According to optPBE-vdW, a Ga atom occupying a Zn lattice site (Ga_Zn) (site 1 of 5) in MgZn5SeTe5 (P1, #1) (1 in 10) (remark: doubtful: it includes the strain energy of another functional's geometry) has a substitution energy of 1.00 eV.
At the N12 level, a 2D sheet of molybdenum dichloride dioxide shows an ionization potential of 8.04 eV.